## amorphous HfO2 with 6.7 OH per nm², reaction Hf(MeCp)2Me(OMe) → Hf(MeCp)2(OMe)* + Me* (Hf(MeCp)2Me(OMe) = methoxo(methyl)bis(methylcyclopentadienyl)hafnium), 1.19 nm² cell, gas at 10 Pa
transition-state theory on HSE06-D3(BJ)//r²SCAN+rVV10 results
remark: r2SCAN+rVV10 missed its lab check on sticking probabilities; a lower path may exist; one patch of a glass that a learned potential made; other bonds change too; the product can fall back, so it assumes a further step that takes 1 s; with estimated vibrations
log10 of the net rate per site in s⁻¹ at 150 °C, for this reaction in the absence of competing ones: -10.0
log10 of the net rate per site in s⁻¹ at 250 °C, for this reaction in the absence of competing ones: -7.6
log10 of the net rate per site in s⁻¹ at 350 °C, for this reaction in the absence of competing ones: -7.7
log10 of the net rate per site in s⁻¹ at 450 °C, for this reaction in the absence of competing ones: -9.0

## a-SiO2 (4.1 OH/nm²), reaction C4H10O3P* + H* → C4H10 + HO3P* at a full inhibitor layer of butylphosphonic acid (bound by BuPO3H2 + OH* → PC4H10O3* + H2O; 3.4 per nm²), slab cell with a surface area of 1.45 nm²
transition-state theory on ωB97M-V//r²SCAN+rVV10 results
remark: r2SCAN+rVV10 missed its lab check on layers' densities and losses; one patch of a glass that a learned potential made; other bonds change too; the loss may only thin the layer; the slab has a lower form; with estimated vibrations
log10 of the net rate per site in s⁻¹ at 150 °C, for this reaction in the absence of competing ones: -28.0
log10 of the net rate per site in s⁻¹ at 250 °C, for this reaction in the absence of competing ones: -20.2
log10 of the net rate per site in s⁻¹ at 350 °C, for this reaction in the absence of competing ones: -14.9
log10 of the net rate per site in s⁻¹ at 450 °C, for this reaction in the absence of competing ones: -11.1

## bare Ru(0001) surface, reaction [C3H8N]* + HfCl4 → Cl* + [C3H8N]HfCl3* at a full inhibitor layer of trimethylamine (bound by NMe3 → C3H8N* + ½ H2; 3.2 per nm²), A = 1.57 nm², P = 10 Pa
transition-state theory on optB88-vdW//r²SCAN+rVV10 results
remark: not checked against measurements; from a constrained structure, not a true saddle; the product can fall back, so it assumes a further step that takes 1 s; the top may be a constrained point on the way into the layer; with estimated vibrations
log10 of the net rate per site in s⁻¹ at 150 °C, for this reaction in the absence of competing ones: -2.6
log10 of the net rate per site in s⁻¹ at 250 °C, for this reaction in the absence of competing ones: -4.7
log10 of the net rate per site in s⁻¹ at 350 °C, for this reaction in the absence of competing ones: -6.0

## amorphous Si3N4 with 4.3 NH2 and 4.3 NH per nm², reaction N-[C3H7Cl2Si]* + MoCl5 → N-MoCl4* + [C3H7Cl2Si]Cl at a full inhibitor layer of trichloro(propyl)silane (bound by Si(nPr)Cl3 + H* → SiC3H7Cl2* + HCl; 2.6 per nm²), 1.16 nm² cell, gas at 10 Pa
transition-state theory on r²SCAN+rVV10 results
remark: not checked against measurements; from a constrained structure, not a true saddle; its edge-sharing tetrahedra may be unusually reactive; one patch of a glass that a learned potential made; the final products' energy is unknown; the slab has a lower form; with estimated vibrations
log10 of the net rate per site in s⁻¹ at 250 °C, for this reaction in the absence of competing ones: -31.6
log10 of the net rate per site in s⁻¹ at 400 °C, for this reaction in the absence of competing ones: -25.0
log10 of the net rate per site in s⁻¹ at 550 °C, for this reaction in the absence of competing ones: -20.8

## a-Al2O3 (7.2 OH/nm²), reaction C3H9OSi* + H* → C3H10OSi at a full inhibitor layer of (dimethylamino)trimethylsilane (bound by SiMe3(NMe2) + H* → SiC3H9* + C2H7N; 2.7 per nm²), slab cell with a surface area of 1.11 nm²
transition-state theory on optB88-vdW//r²SCAN+rVV10 results
remark: r2SCAN+rVV10 missed its lab check on layers' densities and losses; one patch of a glass that a learned potential made; the slab has a lower form
log10 of the net rate per site in s⁻¹ at 150 °C, for this reaction in the absence of competing ones: -1.7
log10 of the net rate per site in s⁻¹ at 250 °C, for this reaction in the absence of competing ones: 2.3
log10 of the net rate per site in s⁻¹ at 350 °C, for this reaction in the absence of competing ones: 5.0
log10 of the net rate per site in s⁻¹ at 450 °C, for this reaction in the absence of competing ones: 6.9

## bare W(110) surface, reaction HfCp2Me2 → Hf(C5H5)2Me* + Me* (HfCp2Me2 = bis(cyclopentadienyl)dimethylhafnium) at a full inhibitor layer of aniline (bound by aniline → C6H6N* + ½ H2; 2.0 per nm²), less one molecule per cell,, A = 1.48 nm², P = 10 Pa
transition-state theory on rev-vdW-DF2//r²SCAN+rVV10 results
remark: not checked against measurements; the product can fall back, so it assumes a further step that takes 1 s; with estimated vibrations
log10 of the net rate per site in s⁻¹ at 150 °C, for this reaction in the absence of competing ones: -7.2
log10 of the net rate per site in s⁻¹ at 250 °C, for this reaction in the absence of competing ones: -6.1
log10 of the net rate per site in s⁻¹ at 350 °C, for this reaction in the absence of competing ones: -7.5

## TiN (100), bare, reaction [C6H3N3]H* + RuO4 → [C6H3N3]ORuO2(OH)* at a full inhibitor layer of benzotriazole (bound by benzotriazole → C6H4N3* + ½ H2; 5.0 per nm²), A = 1.78 nm², P = 10 Pa
transition-state theory on rev-vdW-DF2//r²SCAN+rVV10 results
remark: not checked against measurements; from a constrained structure, not a true saddle; the adsorbed precursor is ionized, so this holds only at about one per cell; the true top may be higher; with estimated vibrations
log10 of the net rate per site in s⁻¹ at 150 °C, for this reaction in the absence of competing ones: -1.6
log10 of the net rate per site in s⁻¹ at 250 °C, for this reaction in the absence of competing ones: -1.5
log10 of the net rate per site in s⁻¹ at 350 °C, for this reaction in the absence of competing ones: -3.0

## bare Cu(111) surface, reaction [C4H10O3P]* + HfCp(NMe2)3 → NMe2* + [C4H10O3P]Hf(C5H5)(NMe2)2* (HfCp(NMe2)3 = (cyclopentadienyl)tris(dimethylamido)hafnium) at a full inhibitor layer of butylphosphonic acid (bound by BuPO3H2 → PC4H10O3* + ½ H2; 5.4 per nm²), A = 1.48 nm², P = 10 Pa
transition-state theory on optB88-vdW//r²SCAN+rVV10 results
remark: not checked against measurements; a higher saddle may lie on the way; a product has no bond to the surface, and might desorb; a surface atom is drawn up, over an unknown barrier; an inhibitor lifts off the surface, over an unknown barrier; from a constrained structure, not a true saddle; the product can fall back, so it assumes a further step that takes 1 s; the true top may be higher; with estimated vibrations
log10 of the net rate per site in s⁻¹ at 150 °C, for this reaction in the absence of competing ones: -12.6
log10 of the net rate per site in s⁻¹ at 250 °C, for this reaction in the absence of competing ones: -13.2
log10 of the net rate per site in s⁻¹ at 350 °C, for this reaction in the absence of competing ones: -13.6